First-principles data

| crystal | space group | case | theory | result |
|---|---|---|---|---|
| S1 Sn3 Zr5 | P63/mcm | - | DFT (r2SCAN) | a-axis length 8.556 Å; length of lattice vector c 5.992 Å |
| ordered AlSCl0.5Br0.5 | Cm | - | HSE06+D3 | a-axis length 14.12 Å; length of lattice vector b 3.672 Å; length of lattice vector c 6.733 Å |
| YNi4In | F-43m | Co substituting for Ni, 1 in 16 | DFT (r2SCAN) | a-axis length 6.999 Å; mean distance between the dopant and its 6 nearest neighbours 2.457 Å; relative change in volume per atom 0.431 % |
| Bi1 In2 P1 | I-42d | - | DFT (r2SCAN) | a-axis length 6.405 Å; length of lattice vector c 12.30 Å |
| Al3 In4 P7 | R3m | - | DFT (r2SCAN) | a-axis length 4.043 Å; length of lattice vector c 69.56 Å |
| GeSe2 (germanium(IV) selenide) | I-42d | substitutional iodine on the selenium site (I(Se)), 1-in-32 replacement | hybrid DFT (HSE06) | a-axis length 6.054 Å; length of lattice vector c 9.623 Å; mean distance between the dopant and its 2 nearest neighbours 2.692 Å; relative change in volume per atom 2.466 % |
| ordered Ge0.5Si0.5O2 | Pc | - | DFT (r2SCAN) | a-axis length 5.104 Å; length of lattice vector b 7.051 Å; length of lattice vector c 5.143 Å; theoretical density 2.959 g cm⁻³; mean distance to the closest neighbouring atom 1.658 Å; ∠(a, c) of the conventional cell 92.78 deg |
| Cd1 Hg1 S1 Se2 Zn1 | P1 | - | hybrid DFT (HSE06) | a-axis length 13.83 Å; length of lattice vector b 4.177 Å; length of lattice vector c 5.940 Å; theoretical density 6.080 g cm⁻³; mean distance to the closest neighbouring atom 2.463 Å; average distance between Zn and its 4 nearest neighbours 2.452 Å |